Simulation summary

According to hybrid DFT (HSE06), (Si2O)≡Si• + S near the interface of HfO$_2$/SiO$_2$ on Si(001) (0.6 Å into the Si from interface 1, the upper (001) face of Si against SiO2) (remark: one site in one model; the site was built around H, so may be tight; a lower structure may be missing; not checked against measurements) has a passivation reaction energy (negative if exothermic) exchanging atoms with orthorhombic S8 (Fermi level at mid-gap of Si) of -0.72 eV and a defect passivation reaction energy from H$_2$S evolving H$_2$, exothermic negative, E$_F$ at midgap of Si of -0.29 eV.